Sr2HfSnO6 in Fm-3m, P = 6 GPa | r2SCAN | average volume per atom 13.2 A^3/atom